Computed values

We ran LDA on r2SCAN+rVV10 geometries on a ferroelectric Pca2_1 HfO₂(001) film sandwiched between Mo(110) electrodes under short-circuit conditions (8 cation planes thick, bcc Mo strained to fit the film, abrupt single-domain model, polarization counted from cubic fluorite, with 1/2 H added for each outermost cation at its top interface, polarized away from the top interface) (remark: not checked against measurements; includes any change in the interface's reconstruction) and found that its hydrogenation energy of the interface relative to the stoichiometric one, referenced to H₂ at 0 K, uncorrected is -0.62 eV per H added. We ran PBEsol on r2SCAN+rVV10 geometries on wurtzite AlN(0001) sandwiched between short-circuited Ru(0001) electrodes (8 cation planes thick, hcp Ru strained to fit the film, abrupt single-domain model, with 1/3 H added for each outermost cation at its top interface, polarized away from the top interface) (remark: not checked against measurements; includes any change in the interface's reconstruction) and found that its hydrogenation energy of the interface relative to the stoichiometric one, referenced to H₂ at 0 K, uncorrected is 0.21 eV per H added. When a ferroelectric Pca2_1 ZrO₂(111) film sandwiched between Ru(0001) electrodes under short-circuit conditions (6 cation planes thick, hcp Ru strained to fit the film, abrupt single-domain model, polarization counted from cubic fluorite, with 1/2 H added for each outermost cation at its top interface, polarized toward the top interface) is calculated with PBEsol on r2SCAN+rVV10 geometries (remark: not checked against measurements; includes any change in the interface's reconstruction), the hydrogenation energy of the interface relative to the stoichiometric one, referenced to H₂ at 0 K, uncorrected is -0.58 eV per H added.